Formula & Space group & System & Functional & Substitution energy E$_{sub}$ [eV] \\
\hline
FeIn$_{2}$Se$_{4}$ & #121 & silver-for-iron substitution, 1 in every 5 substituted & r²SCAN & 0.5 \\